First-principles data

DFT (PBE) predicts that a neutral Al-on-Mo antisite (site 1 of 2) in Mo3Fe3Al2C2 (P-4m2) (30-atom cell, from the pure elements) has an E_form of 0.15 eV.
DFT (PBE) predicts that a film with its surfaces parallel to the (010) planes of tantala (about 13 Å thick, with selenium in place of the outermost oxygen) has a mean NN distance of 2.124 angstrom, a geometric thickness (center to center of the outermost atoms) of 13.81 angstrom and a distance from a substituted site to the nearest host atom in the film of 2.578 angstrom.